Q: What does r²SCAN give for Zr5C4N (Immm)?
A: The electronic density of states at the Fermi level N(E_F) is 0.16 per eV per atom.

Task: estimate the r²SCAN result for Ta2Fe6B (I4/mmm).
Answer: electronic density of states at the Fermi level N(E_F) 0.72 per eV per atom

Q: What does r²SCAN give for Ba4In3Si (Pmm2)?
A: The electronic density of states at the Fermi level N(E_F) is 0.24 per eV per atom.

Task: estimate the r²SCAN result for Ag3CuSb3Se8 (R-3m).
Answer: electronic density of states at the Fermi level N(E_F) 0.37 per eV per atom

Q: What does r²SCAN give for RhIr5 (Cmmm)?
A: The electronic density of states at the Fermi level N(E_F) is 0.89 per eV per atom.

Task: estimate the r²SCAN result for Zr2TiSn (P4/mmm).
Answer: electronic density of states at the Fermi level N(E_F) 0.88 per eV per atom

Q: What does r²SCAN give for WRh4Pt4 (I4/mmm)?
A: The electronic density of states at the Fermi level N(E_F) is 0.92 per eV per atom.

Task: estimate the r²SCAN result for Sc5AuGa2 (I4/mcm).
Answer: electronic density of states at the Fermi level N(E_F) 0.82 per eV per atom

Task: estimate the r²SCAN result for CaBi2RhO6 (P21/c).
Answer: electronic density of states at the Fermi level N(E_F) 0.24 per eV per atom

Q: What does r²SCAN give for Pd2Ag5Au2 (P-1)?
A: The electronic density of states at the Fermi level N(E_F) is 0.27 per eV per atom.

Task: estimate the r²SCAN result for La2Pd6Sb (C2/m).
Answer: electronic density of states at the Fermi level N(E_F) 0.75 per eV per atom

Task: estimate the r²SCAN result for Rb7Au4Br (Cm).
Answer: electronic density of states at the Fermi level N(E_F) 0.57 per eV per atom

Q: What does r²SCAN give for VW2Mo5 (I4/mmm)?
A: The electronic density of states at the Fermi level N(E_F) is 0.47 per eV per atom.

Task: estimate the r²SCAN result for Nb3Ru4Cu (I4/mmm).
Answer: electronic density of states at the Fermi level N(E_F) 0.26 per eV per atom

Q: What does r²SCAN give for Pt6Cu3Al (P21/m)?
A: The electronic density of states at the Fermi level N(E_F) is 0.59 per eV per atom.

Task: estimate the r²SCAN result for BaAuGa (P63/mmc).
Answer: electronic density of states at the Fermi level N(E_F) 0.50 per eV per atom

Q: What does r²SCAN give for Sc3Pd2Zn (P4/mmm)?
A: The electronic density of states at the Fermi level N(E_F) is 0.58 per eV per atom.

Q: What does r²SCAN give for Hf6Fe5Zn (Immm)?
A: The electronic density of states at the Fermi level N(E_F) is 0.52 per eV per atom.

Q: What does r²SCAN give for CaMg2Zn2Sn2 (R-3m)?
A: The electronic density of states at the Fermi level N(E_F) is 0.18 per eV per atom.

Q: What does r²SCAN give for Ac2AgIn3 (Cm)?
A: The electronic density of states at the Fermi level N(E_F) is 0.52 per eV per atom.

Q: What does r²SCAN+rVV10 give for CeYbSe3 (Cmcm)?
A: The electronic density of states at the Fermi level N(E_F) is 1.63 per eV per atom.

Q: What does r²SCAN give for TmRh4B4 (P42/nmc)?
A: The electronic density of states at the Fermi level N(E_F) is 0.45 per eV per atom.

Task: estimate the r²SCAN result for Ca2ScAlO (P4/mmm).
Answer: electronic density of states at the Fermi level N(E_F) 0.22 per eV per atom

Task: estimate the r²SCAN result for Sc2RhIrGa4 (Amm2).
Answer: electronic density of states at the Fermi level N(E_F) 0.56 per eV per atom

Task: estimate the r²SCAN result for LaIn2Ga2 (I4/mmm).
Answer: electronic density of states at the Fermi level N(E_F) 0.40 per eV per atom

Task: estimate the r²SCAN+rVV10 result for GeAs (R3m).
Answer: electronic density of states at the Fermi level N(E_F) 0.022 per eV per atom

Q: What does r²SCAN give for Mg4In2Ga3 (C2/m)?
A: The electronic density of states at the Fermi level N(E_F) is 0.37 per eV per atom.

Q: What does r²SCAN+rVV10 give for Ba4Bi2N (I4/mmm)?
A: The electronic density of states at the Fermi level N(E_F) is 0.45 per eV per atom.

Q: What does r²SCAN give for Gd3S4 (I-43d)?
A: The electronic density of states at the Fermi level N(E_F) is 0.84 per eV per atom.

Task: estimate the r²SCAN+rVV10 result for KCeAgTe4 (Pmmn).
Answer: electronic density of states at the Fermi level N(E_F) 0.32 per eV per atom

Task: estimate the r²SCAN result for Hf3PdPt12 (P4/mmm).
Answer: electronic density of states at the Fermi level N(E_F) 0.63 per eV per atom

Task: estimate the r²SCAN result for TiTa6Mo5 (Cmmm).
Answer: electronic density of states at the Fermi level N(E_F) 0.91 per eV per atom